First-principles data

r²SCAN run on SrAl4 (I4/mmm) finished: theoretical bandgap = 0.00 eV
r²SCAN run on TaNbWC3 (P3m1), -0.75% uniaxial strain along [0001] finished: cell volume per atom = 10.9 Å3/atom
MACE-MPA-0 (machine-learned potential) run on InGa2AlO6 (Cm), +2.25% shear strain between [001] and [010] finished: E_strain = 0.697 meV/atom, shear stress = 0.849 GPa
GGA-PBEsol run on GaAlAsSb (R3m) finished: formation enthalpy = -0.23 eV per atom
r2SCAN+rVV10 run on LiNbO3-type manganese metastannate, biaxial ε∥ = +2%, (0001) plane finished: theoretical bandgap = 0.17 eV
MACE-MPA-0 (machine-learned potential) run on KBiGe2O6 (I-42m) finished: cell volume per atom = 11.5 Å3/atom
GFN1-xTB (tight binding) run on LiW3S6 (P-3m1) finished: cell volume per atom = 15.6 Å3/atom
GGA-PBEsol run on Fe3CoAu2 (P3m1) finished: magnetic moment per atom = 1.65 μ_B/atom
GGA-PBEsol run on ZnZr2 (I4/mmm) finished: theoretical bandgap = 0.00 eV
GGA-PBE run on zinc silicon nitride (P3m1) finished: harmonic mean of the directional hole effective masses = 0.585 m_0, shear modulus (VRH average) = 91.12 GPa, E_Hill = 231.1 GPa, second-order elastic constant C11 = 298.8 GPa, second-order elastic constant C12 = 112.7 GPa
GGA-PBE run on Ge3Si (P3m1), +2.4% axial strain in the [1-100] direction finished: cell volume per atom = 23.4 Å3/atom
GGA-PBEsol run on NiPtAg6Cu8 (Pm), biaxial ε∥ = +2.4%, (010) plane finished: DOS within ~0.4 eV of EF = 0.407 states/eV per atom, mean in-plane stress σ∥ (positive = tensile) = 5.616 GPa